With r2SCAN + SOC, we obtain for SiSeS [C2/m, No. 12] a band gap Eg including spin-orbit coupling (r2SCAN) of 2.52 eV. With DFT (r2SCAN), we obtain for Sr3Au2Al4 [C2/m] a wavelength of the reflectance dip of 430 nm and a reflectance at the dip of 28 %. With DFT (r2SCAN), we obtain for Mg6In2N [Fm-3m, No. 225] a mean Bader effective charge QB of Mg of 1.45 e, a mean Bader effective charge QB of In of -3.04 e and a mean Bader effective charge QB of N of -2.59 e. With DFT (r2SCAN), we obtain for La3Ga2Al4 [C2/m, No. 12] an imaginary part of the dielectric constant due to interband transitions at 0.5 eV of 13, an imaginary part of the dielectric constant due to interband transitions at 0.75 eV of 12, an imaginary part of the dielectric constant due to interband transitions at 1 eV of 15, an imaginary part of the dielectric constant due to interband transitions at 1.25 eV of 21, an imaginary part of the dielectric constant due to interband transitions at 1.5 eV of 20 and an imaginary part of the dielectric constant due to interband transitions at 2 eV of 16. With DFT (r2SCAN), we obtain for Cu5Ag [Cmmm] an absorption cross section per unit volume of a small sphere in water from 400 to 700 nm of 30 μm²/μm³ and an absorption cross section per unit volume of a small sphere in water from 700 to 1350 nm of 0.88 μm²/μm³. Calculations on YSbS3 [P2_1/m, No. 11] with r2SCAN+rVV10 yield a B0 of 62 GPa. With DFT (r2SCAN), we obtain for Ba3Pb2BiO9 [P-1, No. 2] a Ba 5d partial density of states at the Fermi level per eV per Ba atom of 0.004, a Pb 6s partial density of states at the Fermi level per eV per Pb atom of 0.086, a Pb 6p partial density of states at the Fermi level per eV per Pb atom of 0.022, a Bi 6s partial density of states at the Fermi level per eV per Bi atom of 0.15, a Bi 6p partial density of states at the Fermi level per eV per Bi atom of 0.017 and an O 2p partial density of states at the Fermi level per eV per O atom of 0.063. Calculations on Na3LiCoTeO6 [C2, No. 5] with r2SCAN+U yield an electron effective mass m* of 0.49 m₀. With DFT (r2SCAN), we obtain for La(SeO3)F [P-1, No. 2] a lanthanum 5d occupation number per atom of 1.0, an occupied La 5d band centre relative to the VBM of -3.20 eV, a lanthanum 4f occupation number per atom of 0.2, an occupied La 4f band centre relative to the VBM of -2.31 eV, a selenium 4p occupation number per atom of 2.1 and an occupied Se 4p band centre relative to the VBM of -4.51 eV. With r2SCAN+U, we obtain for Cu2MgV2O8 [P2_1/c, No. 14] a total magnetic moment per atom of 0.00 μB/atom. Calculations on Ba3Fe2IrO9 [P6_3mc, No. 186] with r2SCAN+U yield an atomic volume of 13.6 Å3/atom. With r2SCAN+U, we obtain for Cu2MgMn3O8 [P4332] a minimum manganese–oxygen bond distance d_min of 1.92 Å, a minimum copper–oxygen bond distance d_min of 1.98 Å and a minimum magnesium–oxygen bond distance d_min of 2.07 Å.